Calculated properties

r²SCAN gives CsCuF6Sc (Imma) an electron effective mass along a of 8.6 m_e and a conduction-band effective mass along c of 30 m_e.